DFT results

According to r2SCAN, an O vacancy near the interface of SiO2 on the polar faces of 4H-SiC (depth 4.0 Å in a-SiO2 from interface 1, on Si-face 4H-SiC (0001), site with 2 Si bonds) (remark: one site in one model; shallow levels aren't counted) has an equilibrium defect charge for any Fermi-level position in the band gap of 4H-SiC of 0.00 e.